We ran DFT (r2SCAN) on CuAlTeSe (I2_12_12_1) and found that its percent change of axes for 1 percent of volume (a) is 0.37, its percent change of axes for 1 percent of volume (b) is 0.32 and its percent change of axes for 1 percent of volume (c) is 0.31.
When AgBi2F12 (P-1) is calculated with r2SCAN+rVV10, the percent change of axes for 1 percent of volume (a) is 0.50, the percent change of axes for 1 percent of volume (b) is 0.30 and the percent change of axes for 1 percent of volume (c) is 0.26.
We ran r2SCAN+rVV10 on InAsS3 (Pnma) and found that its percent change of axes for 1 percent of volume (a) is 0.09, its percent change of axes for 1 percent of volume (b) is 0.04 and its percent change of axes for 1 percent of volume (c) is 0.87.
We ran DFT (r2SCAN) on wurtz-stannite Cu2FeSiS4 and found that its percent change of axes for 1 percent of volume (a) is 0.34, its percent change of axes for 1 percent of volume (b) is 0.38 and its percent change of axes for 1 percent of volume (c) is 0.29.
When Rb3As (P63/mmc) is calculated with r2SCAN+rVV10, the percent change of axes for 1 percent of volume (a) is 0.33 and the percent change of axes for 1 percent of volume (c) is 0.35.
We ran DFT (r2SCAN) on Zr5CSb3 (P6_3/mcm) and found that its percent change of axes for 1 percent of volume (a) is 0.31 and its percent change of axes for 1 percent of volume (c) is 0.37.
We ran r2SCAN+rVV10 on GeAsSe (Pnna) and found that its percent change of axes for 1 percent of volume (a) is 0.07, its percent change of axes for 1 percent of volume (b) is 0.16 and its percent change of axes for 1 percent of volume (c) is 0.77.
We ran DFT (r2SCAN) on Ni4B3 (C2/c) and found that its percent change of axes for 1 percent of volume (a) is 0.12, its percent change of axes for 1 percent of volume (b) is 0.41 and its percent change of axes for 1 percent of volume (c) is 0.42.
We ran r2SCAN+U on In3VO6 (R-3) and found that its percent change of axes for 1 percent of volume (a) is 0.29 and its percent change of axes for 1 percent of volume (c) is 0.43.
When Ge4As2Te7 (R-3m) is calculated with r2SCAN+rVV10, the percent change of axes for 1 percent of volume (a) is 0.20 and the percent change of axes for 1 percent of volume (c) is 0.61.
When ZrSe (Pnma) is calculated with DFT (r2SCAN), the percent change of axes for 1 percent of volume (a) is 0.19, the percent change of axes for 1 percent of volume (b) is 0.39 and the percent change of axes for 1 percent of volume (c) is 0.42.
When HgInPSe (R3m) is calculated with r2SCAN+rVV10, the percent change of axes for 1 percent of volume (a) is 0.37 and the percent change of axes for 1 percent of volume (c) is 0.26.
We ran DFT (r2SCAN) on SrSi6 (Cmcm) and found that its percent change of axes for 1 percent of volume (a) is 0.27, its percent change of axes for 1 percent of volume (b) is 0.28 and its percent change of axes for 1 percent of volume (c) is 0.45.
We ran DFT (r2SCAN) on Zr2Ti2C3 (C2/m) and found that its percent change of axes for 1 percent of volume (a) is 0.36, its percent change of axes for 1 percent of volume (b) is 0.29 and its percent change of axes for 1 percent of volume (c) is 0.36.
We ran r2SCAN+rVV10 on copper indium ditelluride (I-42d) and found that its percent change of axes for 1 percent of volume (a) is 0.33 and its percent change of axes for 1 percent of volume (c) is 0.34.
When TlNdMo2O8 (P4/nnc) is calculated with DFT (r2SCAN), the percent change of axes for 1 percent of volume (a) is 0.43 and the percent change of axes for 1 percent of volume (c) is 0.14.
When La5V2O12 (C2) is calculated with r2SCAN+U, the percent change of axes for 1 percent of volume (a) is 0.18, the percent change of axes for 1 percent of volume (b) is 0.46 and the percent change of axes for 1 percent of volume (c) is 0.38.
When Y3ScO6 (Cmc21) is calculated with DFT (r2SCAN), the percent change of axes for 1 percent of volume (a) is 0.39, the percent change of axes for 1 percent of volume (b) is 0.33 and the percent change of axes for 1 percent of volume (c) is 0.28.
We ran DFT (r2SCAN) on Ti2Ru3Sb2 (R3m) and found that its percent change of axes for 1 percent of volume (a) is 0.32 and its percent change of axes for 1 percent of volume (c) is 0.36.
When Nb6Zn7 (R-3m) is calculated with DFT (r2SCAN), the percent change of axes for 1 percent of volume (a) is 0.34 and the percent change of axes for 1 percent of volume (c) is 0.32.
We ran DFT (r2SCAN) on Fe3Co (Cmmm) and found that its percent change of axes for 1 percent of volume (a) is 0.36, its percent change of axes for 1 percent of volume (b) is 0.32 and its percent change of axes for 1 percent of volume (c) is 0.32.
When HfAu (P4/nmm) is calculated with DFT (r2SCAN), the percent change of axes for 1 percent of volume (a) is 0.34 and the percent change of axes for 1 percent of volume (c) is 0.33.
We ran r2SCAN+rVV10 on CrAsSe4 (C2/m) and found that its percent change of axes for 1 percent of volume (a) is 0.87, its percent change of axes for 1 percent of volume (b) is -0.17 and its percent change of axes for 1 percent of volume (c) is 0.01.
When CuHg2GaSe4 (I-42m) is calculated with r2SCAN+rVV10, the percent change of axes for 1 percent of volume (a) is 0.38 and the percent change of axes for 1 percent of volume (c) is 0.25.
We ran DFT (r2SCAN) on Zr3Cu4Si6 (I4/mmm) and found that its percent change of axes for 1 percent of volume (a) is 0.30 and its percent change of axes for 1 percent of volume (c) is 0.40.
When red copper oxide (Cmcm) is calculated with DFT (r2SCAN), the percent change of axes for 1 percent of volume (a) is 0.03, the percent change of axes for 1 percent of volume (b) is 0.52 and the percent change of axes for 1 percent of volume (c) is 0.45.
We ran DFT (r2SCAN) on SmRuSi (P4/nmm) and found that its percent change of axes for 1 percent of volume (a) is 0.19 and its percent change of axes for 1 percent of volume (c) is 0.62.
We ran DFT (r2SCAN) on TbCr4Al8 (I4/mmm) and found that its percent change of axes for 1 percent of volume (a) is 0.31 and its percent change of axes for 1 percent of volume (c) is 0.38.
We ran DFT (r2SCAN) on Li4TaNb3O12 (R3) and found that its percent change of axes for 1 percent of volume (a) is 0.37 and its percent change of axes for 1 percent of volume (c) is 0.26.
We ran DFT (r2SCAN) on EuTl2 (P6_3/mmc) and found that its percent change of axes for 1 percent of volume (a) is 0.23 and its percent change of axes for 1 percent of volume (c) is 0.55.
When CaV2O5 (Pmmn) is calculated with r2SCAN+U, the percent change of axes for 1 percent of volume (a) is 0.07, the percent change of axes for 1 percent of volume (b) is 0.21 and the percent change of axes for 1 percent of volume (c) is 0.72.
We ran DFT (r2SCAN) on CuFeS2 (I-42d) and found that its percent change of axes for 1 percent of volume (a) is 0.32 and its percent change of axes for 1 percent of volume (c) is 0.36.